[DFT (r2SCAN)] ScMgAl (P6_3/mmc): E_f = -0.3 eV per atom
[hybrid DFT (HSE06)] strontium tellurate (Pbcn): E_f = -1.8 eV per atom
[DFT (PBEsol)] PaSc3 (P-6m2): E_f = 0.0 eV per atom
[DFT (r2SCAN)] TiVCu2 (P4/nmm): E_f = 0.0 eV per atom